Simulation summary

A Mn interstitial defect (Mn<sub>i</sub>) in β-molybdenum disilicide was studied in r²SCAN, where its distance from the Mn atom to its nearest neighbour, Si (charge -1) equals 2.07 Å and its distance from the Mn atom to its nearest neighbour, Si (charge -2) equals 2.05 Å.